Simulation summary

Within DFT-r2SCAN, YMg2Pt2 (space group #139) is found to have an absorption of a small sphere in water (400 to 700 nm) of 24 μm²/μm³ and an absorption of a small sphere in water (700 to 1350 nm) of 5.4 μm²/μm³.
Sc8Ag2Zn (space group #12) was studied in DFT-r2SCAN, where its absorption of a small sphere in water (400 to 700 nm) equals 21 μm²/μm³ and its absorption of a small sphere in water (700 to 1350 nm) equals 5.7 μm²/μm³.